Computed values

Within r2SCAN+rVV10, a Cl atom (in AlCl; bonded to Al) of reacted AlCl (turned into AlClHO (with OH from the slab, on O and Si)) on α-cristobalite SiO2(101) surface with 4.9 single silanol groups per nm² (coverage 0.61 per nm²) (remark: other products may be lower) is found to have a Cl–Al bond length of 2.12 Å and a perpendicular height above the outermost heavy atom of the adsorbate-free substrate of 1.8 Å.
Within r2SCAN, an In atom (bonded to 5 O; to 6 O without the defect; 2.94 Å from the defect) at interstitial H (charge -1; as a hydroxyl; nearest metals Ga at 2.2 Å, Zn at 2.4 Å, Ga at 2.4 Å, In at 2.9 Å and Ga at 3.0 Å) in InGaZnO4 (amorphous) (remark: not checked against measurements; a learned potential made the glass; metals trap two of the electrons, and in HSE06 such forms are almost never as stable as charge +1; includes a lasting rearrangement of the glass; without the cell's charged background, about 0.2 eV higher per unit of positive charge; with the core hole its sign may differ) is found to have an initial-state In 1s core-level binding energy shift relative to the In average in the defect-free film of 0.40 eV and a defect-induced initial-state shift in the In 1s binding energy of the same atom of 0.55 eV.
Within RPBE//rev-vdW-DF2, CF2O* dissociation to CFO* + F* at the (0001) surface of ruthenium (remark: not checked against measurements) is found to have a ΔEr (each adsorbed species calculated separately) of -0.93 eV.